Computed values

Q: What does SevenNet-l3i5 (machine-learned potential) give for AsB3O6 (C2)?
A: The bulk modulus K is 52 GPa.

Task: estimate the GGA-PBEsol result for lonsdaleite (C).
Answer: bulk modulus K 451 GPa
In the lab, C (diamond, Fd-3m) shows a bulk modulus of 443 GPa.